First-principles data

1. Si(100)-(2×1):F with F–Si–Si–F dimers, N atom (bonded to 2 C and Zr, and to Si of the surface) of intact adsorbed Zr(NMe2)4, coverage 0.85 per nm²: r²SCAN ΔSCF on r²SCAN+rVV10 geometries (remark: not checked against measurements; at best metastable, as a reacted form is lower) N 1s core-level shift relative to N bonded to 2 C and Zr in gas-phase Zr(NMe2)4 2.15 eV, initial-state term of the N 1s BE shift against N bonded to 2 C and Zr in tetrakis(dimethylamido)zirconium(IV) vapour 3.55 eV, final-state contribution to the N 1s core-level shift vs. N bonded to 2 C and Zr in gas-phase Zr(NMe2)4 -1.40 eV
2. CuI bulk [F-43m], etch reaction CuI(s) + 2 pyridine(g) → CuI(py)2(g) (py = pyridine): rev-vdW-DF2//r²SCAN+rVV10 (remark: only r2SCAN+rVV10 has a lab check's verdict) overall reaction energy, normalized per atom removed -0.05 eV
3. diamond (110) face with all other surface sites capped by H atoms, reaction C2H4(g) → C2H4* (addition to dangling bonds; one C atom bonds to each site) at two top atoms that face each other across a trough (bare C and bare C), 1.07 nm² cell: RPBE//r²SCAN+rVV10 (remark: r2SCAN+rVV10 missed its lab check on barriers) activation energy with respect to the adsorbed reactant 0.78 eV, ETS relative to separated reactants 0.98 eV, barrier for the reverse reaction 3.44 eV, overall energy barrier (largest rise from any state to a later one) 0.98 eV
4. (0001) surface of β-Si₃N₄ bearing 6.0 NH₂ and 6.0 NH per square nanometer, band of the N-C stretch of CH2 bonded to C and N (mixed with the rock of CH3 bonded to C; C-C stretch of CH3 bonded to C; one mode per cell) at the reacting site after the step N-Hf(NH2)(NEtMe)2* + NH3 → N-Hf(NH2)2(NEtMe)* + HNEtMe (earlier: Hf(NEtMe)4 binds at N-H and loses NEtMe as HNEtMe, then NH3 replaces the grafted group's NEtMe with NH2, releasing HNEtMe), 1.5 nm² cell: DFT (PBEsol) (remark: not checked against measurements; the product may have lower forms; rough, from few k-points) sum of the two in-plane components of the infrared intensity per cell 37 km/mol